Simulation summary

When the C–Mg complex (C_Si–Mg_Si) in 4H-SiC (space group P63mc) (4H polytype, charge -1, spin 1/2, on the quasi-cubic site of Si and the quasi-cubic site of Si, about C1 symmetry, nucleus: C with 4 C at 1.57 to 1.67 Å, part of the defect, 1.57 Å from the atom with the most spin) is calculated with PBEsol on HSE06 geometries, the isotropic ¹³C hyperfine coupling a is -14.1 MHz, the axial ¹³C hyperfine coupling b (A∥ = a + 2b) is 1.75 MHz and the net spin on the atom (in its Voronoi cell) is 0.007 electrons.